DFT results

V2FeGa in Ama2, (110) surface, 5.6 Å film
functional: r2SCAN meta-GGA
remark: doubtful
work function: 4.34 eV

trigonal Co$_2$NiGa$_3$(10$\bar{1}$0) surface in P$\bar{3}$m1, slab thickness = 3.5 Å
functional: GGA-PBEsol
work function: 4.43 eV

Pt2NiCuAl6 in Cm, (010) surface, 8.3 Å film
functional: HSE06 hybrid DFT
work function: 4.73 eV

ScNi2Cu4 in I4/mmm, (101) surface, 11.2 Å film
functional: GGA-PBEsol
work function: 4.76 eV

orthorhombic Mg$_2$LaPt(010) surface in Cmcm, slab thickness = 5.2 Å
functional: r2SCAN meta-GGA
work function: 2.72 eV

monoclinic Sr$_4$IrPd(001) surface in C2/c, slab thickness = 9.6 Å
functional: GGA-PBEsol
work function: 2.54 eV

Co2Pd2Ni5 in C2/m, (100) surface, 10.2 Å film
functional: HSE06 hybrid DFT
remark: doubtful
work function: 4.12 eV

tetragonal Y$_3$ScAg$_2$(110) surface in P4/mmm, slab thickness = 7.5 Å
functional: HSE06 hybrid DFT
work function: 3.08 eV

tetragonal WCo$_2$Ni(100) surface in I4/mmm, slab thickness = 9.0 Å
functional: HSE06 hybrid DFT
work function: 4.67 eV

tetragonal BaCaGa(101) surface in P4/nmm, slab thickness = 4.3 Å
functional: GGA-PBEsol
work function: 2.41 eV

hexagonal UCuGa(10$\bar{1}$0) surface in P6$_3$/mmc, slab thickness = 15.8 Å
functional: GGA-PBEsol
work function: 4.63 eV

tetragonal MgZrPd$_2$(110) surface in P4/mmm, slab thickness = 4.5 Å
functional: optB88-vdW
work function: 3.92 eV

hexagonal Zr$_3$PtPd$_2$Al$_3$(10$\bar{1}$0) surface in P$\bar{6}$2m, slab thickness = 11.9 Å
functional: WC
work function: 3.27 eV

hexagonal BaMgCu$_2$(10$\bar{1}$0) surface in P6$_3$/mmc, slab thickness = 7.8 Å
functional: HSE12
work function: 2.84 eV

tetragonal Ni$_3$CuAl$_2$(101) surface in P4/mmm, slab thickness = 8.2 Å
functional: DFT-LDA
work function: 4.13 eV

Ir in P63/mmc, (0001) surface, 4.4 Å film
functional: HSE06 hybrid DFT
work function: 5.53 eV
observed: Ir (Fm-3m): work function 5.46 eV

CuAl$_8$, (100)-cut slab, slab thickness ca. 8 Å, Miller indices {110} in the underlying cubic lattice, Co substitution at the outermost Al positions
functional: HSE06 hybrid DFT
remark: doubtful
work function: 4.29 eV

La$_3$Pt$_2$Cu$_4$, (001)-cut slab, film thickness ca. 8 Å, Miller–Bravais indices {10-11} in the hexagonal parent, Au substitution at the outermost Cu positions
functional: GGA-PBEsol
work function: 3.47 eV

NbVMn2 in P4/mmm, (110) surface, 4.1 Å film
functional: vdW-DF2
remark: doubtful
work function: 4.64 eV

tetragonal FeIr$_2$Rh(100) surface in I4/mmm, slab thickness = 5.7 Å
functional: GGA-PBEsol
work function: 5.18 eV

CuS2 in R-3m, (10-10) surface, 8.4 Å film
functional: HSE06 hybrid DFT
remark: doubtful: the cells may differ in a second way, such as a distortion that only some of them made, so their differences needn't come from the stated change
work function: 5.70 eV

ScAuAgGa, (110)-cut slab, thickness of about 9 Å, with substitution of the outermost Ag by Zn
functional: DFT-LDA
work function: 4.33 eV

rhombohedral MgNi$_4$P$_2$(11$\bar{2}$0) surface in R$\bar{3}$m, slab thickness = 3.8 Å
functional: r2SCAN meta-GGA
work function: 4.39 eV

Sc4C2F3, sheet
functional: HSE06 hybrid DFT
work function: 3.45 eV

Fe2Pt3 in Fdd2, (100) surface, 9.2 Å film
functional: r2SCAN+rVV10
work function: 5.30 eV

hexagonal CrAl$_3$(0001) surface in P6$_3$/mmc, slab thickness = 4.5 Å
functional: TM
remark: doubtful
work function: 4.44 eV

monoclinic Hf$_2$CoAu(010) surface in P2$_1$/m, slab thickness = 6.2 Å
functional: r2SCAN meta-GGA
work function: 3.99 eV

SnGeTe$_3$, aluminum substitutional on germanium in a sheet, 1-in-6 replacement
functional: MS1
work function: 4.94 eV

HfPd$_2$Sn, (110)-cut slab, thickness of about 9 Å, with substitution of the outermost Hf by Ti
functional: HSE06 hybrid DFT
work function: 4.32 eV

orthorhombic V$_2$Pt(001) surface in Fmmm, slab thickness = 5.9 Å
functional: GGA-PBEsol
work function: 4.99 eV

tetragonal ordered Hf$_{0.4}$Zr$_{0.6}$N(110) surface in I4/mmm, slab thickness = 9.1 Å
functional: vdW-DF2
work function: 2.92 eV

calcium ruthenium trioxide (CaRuO$_3$), (001)-cut slab, thickness: approx. 8 Å
functional: r2SCAN meta-GGA
remark: doubtful
work function: 4.21 eV